RbFeF3 (space group Cmmm); r2SCAN+U; Vzz(Rb): -1.19 ×10²¹ V/m²; EFG asymmetry parameter η at the Rb site: 0.02; Rb quadrupolar coupling constant CQ (absolute value): 3.83 MHz; highest-frequency Rb NQR line: 1.91 MHz; Vzz(Fe): 20.9 ×10²¹ V/m²; EFG asymmetry parameter η at the Fe site: 0.05